According to GGA-PBEsol, Fe<sub>2</sub>La<sub>2</sub>O<sub>3</sub>S<sub>2</sub> [#139] has a ΔH<sub>f</sub> of -2.05 eV atom⁻¹.
According to LDA, ScMgPd6 [P4/mmm] has a ΔH<sub>f</sub> of -0.68 eV atom⁻¹.
At the r²SCAN level, KBaAgVSe4 [I-4] shows a ΔH<sub>f</sub> of -1.17 eV atom⁻¹.
According to SCAN+rVV10, VNbO<sub>5</sub> [#11] (remark: doubtful: the cell isn't fully relaxed) has a ΔH<sub>f</sub> of -2.71 eV atom⁻¹.